Cs4ZnCl6 (Im-3m), -3% uniaxial strain along [001] by DFT (PBE) -> theoretical band-gap energy 3.92 eV